Calculated properties

Formula & Space group & Case & Functional & Remark & Result \\
\hline
ferroelectric LiNbO$_3$ & - & Li-site Sb (SbLi) & DD-RSH-CAM & this charge state isn't settled & distance from the Sb atom to its nearest neighbour, O (charge +4) 1.95 Å; displacement of the Sb atom from the lattice site (charge +4) 0.14 Å; distance from the Sb atom to its nearest neighbour, O (charge +2) 2.15 Å; displacement of the Sb atom from the lattice site (charge +2) 0.07 Å \\
ferroelectric LiTaO3 & R3c & Sb on Ta's site & r2SCAN & - & distance from the Sb atom to its nearest neighbour, O (charge +1) 1.94 Å; displacement of the Sb atom from the lattice site (charge +1) 0.15 Å; distance from the Sb atom to its nearest neighbour, O (charge 0) 1.95 Å; displacement of the Sb atom from the lattice site (charge 0) 0.06 Å; distance from the Sb atom to its nearest neighbour, O (charge -2) 2.14 Å; displacement of the Sb atom from the lattice site (charge -2) 0.06 Å \\
ordered Hf$_{0.5}$Zr$_{0.5}$O$_2$ & Cmmm & Zr-site Sb (SbZr) & r2SCAN & - & distance from the Sb atom to its nearest neighbour, O (charge +1) 2.00 Å; displacement of the Sb atom from the lattice site (charge +1) 0.00 Å \\
cubic Dy$_2$O$_3$ & - & Dy-site Sb (SbDy), on the 8a site with 6 O neighbours at a mean 2.28 Å & HSE06 & - & distance from the Sb atom to its nearest neighbour, O (charge +2) 2.01 Å; displacement of the Sb atom from the lattice site (charge +2) 0.00 Å; distance from the Sb atom to its nearest neighbour, O (charge 0) 2.09 Å; displacement of the Sb atom from the lattice site (charge 0) 0.07 Å; distance from the Sb atom to its nearest neighbour, O (charge -2) 2.23 Å; displacement of the Sb atom from the lattice site (charge -2) 0.83 Å \\
ZnInGaO$_4$ & R3m & Zn-site Sb (SbZn) & r2SCAN & - & distance from the Sb atom to its nearest neighbour, O (charge +3) 1.90 Å; displacement of the Sb atom from the lattice site (charge +3) 0.11 Å; distance from the Sb atom to its nearest neighbour, O (charge +2) 1.99 Å; displacement of the Sb atom from the lattice site (charge +2) 0.06 Å; distance from the Sb atom to its nearest neighbour, O (charge +1) 2.10 Å; displacement of the Sb atom from the lattice site (charge +1) 0.06 Å \\
Aurivillius-phase SrBi$_2$Ta$_2$O$_9$ & Cmc2$_1$ & Sr-site Sb (SbSr) & DD-RSH-CAM & this charge state isn't settled & distance from the Sb atom to its nearest neighbour, O (charge +3) 1.96 Å; displacement of the Sb atom from the lattice site (charge +3) 0.66 Å; distance from the Sb atom to its nearest neighbour, O (charge +1) 2.02 Å; displacement of the Sb atom from the lattice site (charge +1) 0.59 Å \\
bixbyite In$_2$O$_3$ & Ia$\bar{3}$ & In-site Sb (SbIn), on the 8a site with 6 O neighbours at a mean 2.18 Å & DD-RSH-CAM & - & distance from the Sb atom to its nearest neighbour, O (charge +2) 1.99 Å; displacement of the Sb atom from the lattice site (charge +2) 0.01 Å \\
Cu$_2$O & Pn$\bar{3}$m & Cu-site Sb (SbCu) & DD-RSH-CAM & this charge state isn't settled & distance from the Sb atom to its nearest neighbour, O (charge +1) 2.21 Å; displacement of the Sb atom from the lattice site (charge +1) 0.01 Å; distance from the Sb atom to its nearest neighbour, O (charge 0) 2.24 Å; displacement of the Sb atom from the lattice site (charge 0) 0.00 Å \\
B-Ta$_2$O$_5$ & - & Ta-site Sb (SbTa) & DD-RSH-CAM & - & distance from the Sb atom to its nearest neighbour, O (charge +2) 1.86 Å; displacement of the Sb atom from the lattice site (charge +2) 0.21 Å; distance from the Sb atom to its nearest neighbour, O (charge +1) 1.92 Å; displacement of the Sb atom from the lattice site (charge +1) 0.20 Å; distance from the Sb atom to its nearest neighbour, O (charge 0) 1.89 Å; displacement of the Sb atom from the lattice site (charge 0) 0.10 Å \\
zircon (ZrSiO$_4$) & - & Zr-site Sb (SbZr) & DD-RSH-CAM & - & distance from the Sb atom to its nearest neighbour, O (charge +1) 2.05 Å; displacement of the Sb atom from the lattice site (charge +1) 0.00 Å; distance from the Sb atom to its nearest neighbour, O (charge -1) 2.26 Å; displacement of the Sb atom from the lattice site (charge -1) 0.00 Å \\
α-quartz GeO$_2$ & P3$_1$21 & Ge-site Sb (SbGe) & r2SCAN & - & distance from the Sb atom to its nearest neighbour, O (charge -1) 1.96 Å; displacement of the Sb atom from the lattice site (charge -1) 0.51 Å \\
inverse spinel Zn$_2$SnO$_4$ & P4$_1$22 & Sn-site Sb (SbSn) & DD-RSH-CAM & - & distance from the Sb atom to its nearest neighbour, O (charge +1) 1.95 Å; displacement of the Sb atom from the lattice site (charge +1) 0.02 Å \\
YAG (Y$_3$Al$_5$O$_{12}$) & Ia$\bar{3}$d & Al-site Sb (SbAl), on the 16a site with 6 O neighbours at a mean 1.92 Å & HSE06 & - & distance from the Sb atom to its nearest neighbour, O (charge +2) 1.96 Å; displacement of the Sb atom from the lattice site (charge +2) 0.00 Å \\
sinoite (Si$_2$ON$_2$) & - & Si-site Sb (SbSi) & r2SCAN & - & distance from the Sb atom to its nearest neighbour, O (charge +1) 1.86 Å; displacement of the Sb atom from the lattice site (charge +1) 0.10 Å; distance from the Sb atom to its nearest neighbour, N (charge 0) 1.99 Å; displacement of the Sb atom from the lattice site (charge 0) 0.40 Å; distance from the Sb atom to its nearest neighbour, N (charge -1) 2.05 Å; displacement of the Sb atom from the lattice site (charge -1) 0.58 Å \\
monoclinic ZrO$_2$ & P2$_1$/c & Zr-site Sb (SbZr) & HSE06 & - & distance from the Sb atom to its nearest neighbour, O (charge +1) 1.96 Å; displacement of the Sb atom from the lattice site (charge +1) 0.17 Å; distance from the Sb atom to its nearest neighbour, O (charge -1) 2.04 Å; displacement of the Sb atom from the lattice site (charge -1) 0.19 Å \\
HfSiO$_4$ & I4$_1$/amd & Si-site Sb (SbSi) & r2SCAN & this charge state isn't settled & distance from the Sb atom to its nearest neighbour, O (charge -3) 2.01 Å; displacement of the Sb atom from the lattice site (charge -3) 0.89 Å \\
ceria (CeO$_2$) & - & Ce-site Sb (SbCe) & DD-RSH-CAM & this charge state isn't settled & distance from the Sb atom to its nearest neighbour, O (charge +1) 1.92 Å; displacement of the Sb atom from the lattice site (charge +1) 0.16 Å; distance from the Sb atom to its nearest neighbour, O (charge -1) 2.05 Å; displacement of the Sb atom from the lattice site (charge -1) 0.29 Å \\
alpha-SnO & P4/nmm & Sb on Sn's site & DD-RSH-CAM & - & distance from the Sb atom to its nearest neighbour, O (charge +1) 2.07 Å; displacement of the Sb atom from the lattice site (charge +1) 0.13 Å \\